Simulation summary

ZnSc3Ga5TiO15 (C2/m)
functional: r2SCAN
electronic dielectric permittivity ε_el (r2SCAN meta-GGA): 4.04

(0001)-oriented rhombohedral GaGeS surface (R3̄m, #166)
functional: r2SCAN+rVV10
ionization potential (IP): 4.95 eV

monoclinic RuOF₂ (C2/c, #15)
functional: r2SCAN
magnetic moment per atom: 0.00 μB per atom

Mg3AsN (Imma)
functional: r2SCANh
magnetic moment per atom: 0.00 μB per atom

trigonal Hf₃Ti₃C₄Bi₂ (P3m1, #156)
functional: r2SCAN
calculated band gap: 0.00 eV

trigonal CsK₂Sc₉Te₁₂ (P3̄m1, #164)
functional: r2SCAN+rVV10
compression modulus: 45 GPa

orthorhombic Hf₁₂Ti₃₅Si (Amm2, #38)
functional: r2SCAN
cell volume per atom: 18.4 Å³ per atom

tetragonal Ni₂Cu₂Zn₃Ge (P4/mmm, #123)
functional: r2SCAN+rVV10
compression modulus: 155 GPa

monoclinic LiTiTa₃N₅ (C2, #5)
functional: r2SCAN
cell volume per atom: 10.0 Å³ per atom

Be3ScN3 (P63/mmc)
functional: r2SCANh
cell volume per atom: 8.1 Å³ per atom

hexagonal Al₄As₆O₂₁ (P6̄2c, #190)
functional: r2SCAN
calculated minimum direct band gap: 3.99 eV

Mg2Hf4TiNbN8 (I4/mmm), (110) surface
functional: r2SCAN
surface energy per unit area: 1.52 J/m^2

tetragonal Ti₂₅Mo₅N₂₉ (P4, #75)
functional: r2SCAN
crystallographic density D_x: 6.06 g/cc
E_compound − E_competing phases: 13 meV atom⁻¹
E_coh per atom: 6.52 eV per atom
density of states at the Fermi energy: 0.42 per eV per atom

hexagonal Hf₂Mo₃N₆ (P6₃/mcm, #193)
functional: r2SCAN
E_form: -1.06 eV per atom

Ca4Ga4Al2O12(O2) (C2)
functional: HSE06
calculated band gap: 4.49 eV

monoclinic La₂GaN₃ (C2/c, #15)
functional: r2SCAN+rVV10
cell volume per atom: 15.4 Å³ per atom

pyrochlore cadmium pyroantimonate, face: (1 1 1)
functional: r2SCAN
(111) surface energy (lowest-energy termination): 1.13 J/m^2

LaPd5 (P6/mmm), (10-12) surface
functional: r2SCAN
surface energy per unit area: 1.57 J/m^2

BeAl2SnN4 (Pmn21)
functional: r2SCAN
E_form: -1.03 eV per atom

(101̄1)-oriented hexagonal Sc₂MgN surface (P6₃/mmc, #194)
functional: r2SCAN
surface energy per unit area: 1.26 J/m^2

monoclinic LiNi₈Ga₃O₁₆ (C2, #5)
functional: r2SCAN
crystallographic density D_x: 5.75 g/cc
E_coh per atom: 4.75 eV per atom
density of states at the Fermi energy: 0.13 per eV per atom

monoclinic CuAlZrSiN₄ (Pc, #7)
functional: a learned potential, harmonic, on a structure that the potential relaxed and DFT didn't
minimum optical mode frequency at Γ from a machine-learning force field (MLFF, imaginary modes negative): 99 cm^-1
ω_max(Γ) (MLIP, no LO-TO splitting): 877 cm^-1
lowest vibrational wavenumber among modes that double the unit cell (machine-learned force field, negative when imaginary): 73 cm^-1
largest imaginary phonon frequency from a machine-learning potential (given as negative, 0 if none): 0 cm^-1
upper limit of the phonon spectrum predicted by an ML potential: 986 cm^-1
average vibrational frequency calculated with a machine-learned force field: 456 cm^-1

rhombohedral InNbO₃ (R3̄, #148)
functional: r2SCAN
E_form: -2.29 eV per atom

(111)-oriented cubic Sc₃ZrN surface (Pm3̄m, #221)
functional: r2SCAN
surface energy per unit area: 1.42 J/m^2

hexagonal niobium digermanide (P6₂22, #180), O interstitial defect
functional: r2SCAN
single-atom oxygen binding energy in the host: 0.18 eV
ΔV on adding one O atom: 11.9 Å^3

tetragonal Ir₂TlAs₂ (I4/mmm, #139)
functional: r2SCAN
cell volume per atom: 21.6 Å³ per atom

Ag5CuV2O8 (P1)
functional: r2SCAN
shear elastic modulus: 17 GPa
Young's modulus: 46 GPa

orthorhombic LuHf₂Pt₃Sn₂Bi (Cmc2₁, #36)
functional: r2SCAN
crystallographic density D_x: 13.51 g/cc
E_compound − E_competing phases: 246 meV atom⁻¹
E_coh per atom: 5.61 eV per atom
density of states at the Fermi energy: 0.12 per eV per atom

hexagonal Y₄Ir₅ (P6₃/mmc, #194)
functional: r2SCAN
remark: the magnetic order is undecided
magnetic moment per atom: 0.00 μB per atom

monoclinic ordered PtGe₀.₅Si₀.₅ (P2₁/m, #11)
functional: r2SCAN
shear elastic modulus: 68 GPa
Young's modulus: 180 GPa

monoclinic KBaSiTe₃ (C2/m, #12)
functional: r2SCAN
crystallographic density D_x: 3.88 g/cc
E_compound − E_competing phases: 16 meV atom⁻¹
E_coh per atom: 3.52 eV per atom

Zn3GaS4Cl (I-4)
functional: r2SCAN+rVV10
magnetic moment per atom: 0.00 μB per atom